DFT results

formula  case  functional  remark  result
NH3/a-SiO2 with 4.1 surface Si-CH3 groups per nm²  coverage 0.69 × 10¹⁴ cm⁻², molecular state  CCSD(T)-corrected RPA+rSE//r2SCAN+rVV10  not checked against measurements; one small patch, and a learned potential made the glass  E_ad (negative values indicate attraction to the surface) -0.33 eV
SiMeCl3 adsorbed on Ir(111), with a quarter layer of O in fcc hollows (2×2)  coverage 0.98 per nm², intact  r2SCAN+rVV10  not checked against measurements; at best metastable, as a reacted form is lower in r2SCAN+rVV10  E_ad (negative values indicate attraction to the surface) -0.77 eV
N2O on the fully Si–H terminated Si(110) surface  coverage 0.80 × 10¹⁴ cm⁻², molecular state  HSE06-D3//r2SCAN+rVV10  not checked against measurements; at best metastable, as a reacted form is lower in r2SCAN+rVV10  E_ad (negative values indicate attraction to the surface) -0.15 eV
C2H2* on Hf/N-terminated HfN(100)  -  rev-vdW-DF2  this method missed its lab check; the program warned about an electronic state  adsorption energy, with more negative values meaning stronger binding -1.79 eV; energy of formation from CH4(g) and H2(g) 2.72 eV